First-principles data

| formula | space group | system | functional | result |
|---|---|---|---|---|
| BaGa | R-3m | +1.5% uniaxial strain along [11-20] | r2SCAN | unit-cell parameter c 27.56 Å; ρ 4.316 g/cm^3; average nearest-neighbor distance 3.021 Å; shortest center-to-vertex distance in the Ba coordination polyhedron 3.483 Å; maximum first-shell Ba–neighbour separation r_max 3.524 Å; ⟨ε_⊥⟩ -0.217 % |
| Rh2PdZn3 | P4/mmm | -0.5% biaxial strain in the (100) plane | r2SCAN | unit-cell parameter c 8.932 Å; ρ 10.48 g/cm^3; average nearest-neighbor distance 2.579 Å; shortest center-to-vertex distance in the Pd coordination polyhedron 2.627 Å; maximum first-shell Pd–neighbour separation r_max 2.627 Å; lattice strain perpendicular to the (100) planes 0.631 % |